Simulation summary

## HfNb2N (P4/nmm, no. 129), (100) surface plane, 9.7 Å thin film
LDA results
remark: doubtful: it includes the strain energy of another functional's geometry
surface energy: 2.68 J/m2

## Zr3Ni (Cmcm, no. 63), (110) surface plane, 12.3 Å thin film
PBEsol results
surface energy: 2.03 J/m2

## Cr2TaNbC4 (R-3m, no. 166), (11-20) surface plane, 7.7 Å thin film
r2SCAN results
surface energy: 3.36 J/m2

## SbGaS2Te (Cc, no. 9), (010) surface plane, 18.6 Å thin film
LDA results
remark: doubtful: it includes the strain energy of another functional's geometry
surface energy: 0.26 J/m2

## Ni6ZnGa8 (R-3), (10-11) surface, 11.1 Å film
r²SCAN+rVV10 results
remark: doubtful: it includes the strain energy of another functional's geometry
surface energy: 1.99 J/m2

## Sc3Rh2Ag (P4/mmm, no. 123), (110) surface plane, 9.0 Å thin film
r2SCAN results
surface energy: 1.46 J/m2

## TiMo3 (Fm-3m, no. 225), (110) surface plane, 6.6 Å thin film
EAM (force field) results
surface energy: 1.94 J/m2

## Ba2Mg2Ga (C2/c, no. 15), (010) surface plane, 11.1 Å thin film
r²SCAN+D3(BJ) results
remark: doubtful: it includes the strain energy of another functional's geometry
surface energy: 0.69 J/m2